Formula & Symmetry & System & Method & Remark & Top optical phonon [cm-1] \\
\hline
Ti₆CN₅ & C2/m & - & MACE-MPA-0 (machine-learned potential) & without LO-TO splitting & 640 \\
cubic SrNbO₃ & - & at 5 gigapascals & PET-OMat-S (machine-learned potential) & without LO-TO splitting & 633 \\
Li2Au & I4/mcm & - & PET-MAD-S 1.6 (machine-learned potential) & without LO-TO splitting & 358 \\
Y₂Sc₄AlN₇ & R3m & - & PET-OMat-S (machine-learned potential) & without LO-TO splitting & 632 \\
CGeSi₄ & Imm2 & - & GFN1-xTB (tight binding) & without LO-TO splitting & 509 \\
CuAlI₄ & - & nanosheet, biaxial in-plane strain ε = -0.5% & DFT-PBE & without LO-TO splitting & 292 \\
Bi₂S₃ & R3̄m & +0.75% equibiaxial strain in (0001) & PET-MAD-S 1.6+D3(BJ) (machine-learned potential) & without LO-TO splitting & 271 \\
PbSi4C5 & R3m & -2.4% biaxial strain in the (0001) plane & PET-OMat-S (machine-learned potential) & without LO-TO splitting & 914 \\